According to r²SCAN on HSE06 geometries, a germanium atom occupying a gallium lattice site paired with a vacancy on the gallium sublattice in β-gallium oxide (charge 0, spin 1, on the Ga site with 4 O at a mean 1.84 Å and the Ga site with 4 O at a mean 1.84 Å, about C2h symmetry, nucleus: Ga with 4 O at 1.83 to 1.88 Å, 3.25 Å from the atom with the most spin, mean of 4 alike) (remark: the isotropic part lacks core polarization; in a test radical the isotropic part was over 25% off the all-electron value) has a Fermi contact term for ⁶⁹Ga of -1.80 MHz and a ⁶⁹Ga anisotropic hyperfine parameter b (A∥ = a + 2b) of 0.20 MHz.

According to transition-state theory on ωB97M-V//r²SCAN+rVV10, tetrakis(ethylmethylamido)hafnium adsorbed on dried amorphous SiO2, with strained, exposed Si and 1.4 free OH per nm² (1.45 nm² cell) (remark: not checked against measurements; one patch of a glass that a learned potential made; the slab has a lower form) has an Ea(molecular desorption, 250 °C) in the Arrhenius rate law of 3.66 eV, a log10 of the first-order rate constant for molecular desorption in s⁻¹ at 150 °C of -19.6, a log10 of the first-order rate constant for molecular desorption in s⁻¹ at 250 °C of -11.3, a log10 of the first-order rate constant for molecular desorption in s⁻¹ at 350 °C of -5.6 and a log10 of the first-order rate constant for molecular desorption in s⁻¹ at 450 °C of -1.6.